With r2SCANh, we obtain for ordered GaCl0.5Br2.5 (Pm, #6) a theoretical energy gap of 4.6 eV.
With r2SCAN meta-GGA, we obtain for ZrWNbC3 (P3m1, #156) an atomic volume of 11 A^3/atom.
Calculations on Ni6InGaN (I-4m2, #119) with GGA-PBEsol yield an atomic volume of 11 A^3/atom.
With PET-OMat-S (machine-learned potential), we obtain for Hf3SnSi (Cmmm, #65) a K0 of 122 GPa.
Calculations on SnPbSeTe (R3m, #160) with PET-OMAD-S (machine-learned potential) (remark: doubtful: it includes the strain energy of another functional's geometry) yield an E_form of -0.4 eV atom⁻¹.
Calculations on La2Ni2Au3 (C2/m, #12) with MACE-MPA-0 (machine-learned potential) yield a K0 of 86 GPa.
Calculations on C5H4N2O3Se2 (P-1, #2) with rVV10 yield a theoretical lowest direct band-gap energy E_dir of 2.166 eV.
With PET-OMAD-S (machine-learned potential), we obtain for YPd2In3 (P6/mmm, #191) a K0 of 99 GPa.
With GGA-PBEsol, we obtain for Cu4Al3 (C2/m) an E_form of -0.2 eV atom⁻¹.
Calculations on cadmium dolomite (CdMgC2O6) with r2SCAN meta-GGA (remark: doubtful) yield a hole effective mass (harmonic mean over directions) of 2.742 m_e.
Calculations on Kr (krypton) (P63/mmc, #194) with rVV10 yield an atomic volume of 42 A^3/atom.
Calculations on CsKTl2Se4 (I4, #79) with PBEsol+D3 (remark: doubtful: it includes the strain energy of another functional's geometry) yield an E_rel (reference: I422 ordering, 100% unlike pairs) of -3.205 meV per atom.
Calculations on PbZn2S3 (P3m1) with GGA-PBEsol yield an atomic volume of 23 A^3/atom.
Calculations on MgAl2GeO6 (R-3, #148) with TASK yield a theoretical lowest direct band-gap energy E_dir of 7.150 eV.
With GGA-PBEsol, we obtain for V2FeCo3 (C2) (+1.5% biaxial strain in the (001) plane) a length of lattice vector a of 4.352 Å, a lattice parameter b of 7.708 Å, a cell parameter along the c axis of 4.233 Å, a ρ_calc of 8.274 g/cm³, a mean nearest-neighbour distance of 2.443 Å and a shortest bond length from Co to its first coordination sphere of 2.418 Å.
Calculations on Ti2Rh (I4/mmm) (+1.5% uniaxial strain along [001]) with BLYP yield a theoretical energy gap of 0.0 eV. Experiment gives unstrained Ti2Rh (phase not stated) a band gap of 0 eV (a metal, no gap).